Simulation summary

1. BaMgSb2 [I4/mmm]: r2SCAN+rVV10 width of the clear window above the lowest plasmon 0.00 eV, width of the hyperbolic range of photon energy 1.32 eV, chroma C* 15, lightness L* 55, redness a* -1, yellowness b* -15
2. NaBa2O [Cmme]: r2SCAN+rVV10 width of the clear window above the lowest plasmon 0.76 eV, width of the hyperbolic range of photon energy 0.00 eV, chroma C* 19, lightness L* 73.8, redness a* 6, yellowness b* 18
3. ScHf3N4 [Pm-3m]: r²SCAN width of the clear window above the lowest plasmon 0.15 eV, width of the hyperbolic range of photon energy 0.00 eV, chroma C* 14, lightness L* 97, redness a* -5, yellowness b* 13
4. Sr4Ir3C5 [C2/m]: r²SCAN width of the clear window above the lowest plasmon 0.00 eV, width of the hyperbolic range of photon energy 0.72 eV, chroma C* 1, lightness L* 65.2, redness a* 0.00, yellowness b* -1